Formula & Space group & Case & Functional & Remark & Result \\
\hline
Ag3BS3 & R3c, no. 161 & - & r²SCAN & - & ρ 5.16 g cm⁻³; formation energy ΔEcp relative to the most competing phases 33 meV/atom; E_coh per atom 3.62 eV per atom \\
TiVC2(1 0 0) surface & I4_1/amd, no. 141 & - & r²SCAN & - & WF 4.0 eV \\
CaZn(AsO4)(OH) & P2_12_12_1, no. 19 & - & r²SCAN & - & shear modulus G 48 GPa; Young modulus 122 GPa \\
GdUO4 & I4_1/amd, no. 141 & - & r²SCAN & - & incompressibility 205 GPa \\
IrCu3H6 & Im-3m, no. 229 & - & r2SCAN+rVV10 & - & formation energy from the elements 0.1 eV per atom \\
BiGaCl4 & P-4, no. 81 & - & r²SCAN & - & net magnetic moment μ 0.0 Bohr magnetons per atom \\
CoAs2O6 & P-31m & - & r2SCAN+U & - & formation energy from the elements -1.4 eV per atom \\
LiTi4S8(1 0 0) surface & F-43m, no. 216 & - & r²SCAN & - & surface formation energy 0.3 J m⁻² \\
La2Tm3Ru2 & P-1 & (101) surface & PBEsol & - & WF 2.9 eV \\
Sn(BF4)2(1 1 0) surface & C2/m, no. 12 & - & r2SCAN+rVV10 & about 0.3 eV less on a face of like energy; the crystal distorts in a learned potential & EA (semi-local DFT) 3.76 eV; ionization potential (semilocal DFT) 9.09 eV \\
ZnTeO4 & P2_1/c, no. 14 & - & HSE06 & - & average volume per atom 11 Å3/atom \\
wurtzite BeTe & - & - & r2SCANh & - & average volume per atom 23 Å3/atom \\
SnGe7(3 3 1) surface & P-43m, no. 215 & - & r2SCAN+rVV10 & - & surface formation energy 1.2 J m⁻² \\
LiGa2Al3O8 & P4_332, no. 212 & - & HSE06 & - & calculated minimum direct band gap 5.95 eV; calculated fundamental gap including spin–orbit effects 5.91 eV \\
HgAl4 & Pmmn, no. 59 & - & r²SCAN & - & net magnetic moment μ 0.0 Bohr magnetons per atom \\
TlS & Immm, no. 71 & - & r2SCAN+rVV10 & - & net magnetic moment μ 0.0 Bohr magnetons per atom \\